Simulation summary

compound & functional & remark & free energy of adsorption with harmonic vibrational contributions at 200 °C and 10 Pa [eV] & free energy of adsorption with harmonic vibrational contributions at 300 °C and 10 Pa [eV] & free energy of adsorption with harmonic vibrational contributions at 400 °C and 10 Pa [eV] \\
\hline
cyclo[CH2CH2CH2CHCH] adsorbed on N-terminated ε-TaN(10-11) & optB88-vdW//rev-vdW-DF2 & the same calculation in rev-vdW-DF2 missed its lab check on binding energies & -0.65 & -0.36 & -0.08 \\
SiHF3(ads) on the mixed Mo–Si termination of tetragonal MoSi2(110) & r²SCAN+rVV10//rev-vdW-DF2 & the same calculation in rev-vdW-DF2 missed its lab check on binding energies & -0.03 & 0.21 & 0.44 \\